GGA-PBEsol gives tetragonal Ir₄FeSr₂Ge₃ (P4̄m2) a volume of 18.2 Å3/atom.